Within DFT-r2SCAN, HfZr2SiO8 in I-4 (remark: doubtful: two programs disagree under PBEsol) is found to have a mean distance from Hf to its 4 nearest neighbours of 2.008 Å.